First-principles data

intermetallic Au3Al in R-3m, rhombohedral by HSE06 hybrid DFT => calculated band-gap energy 0.0 eV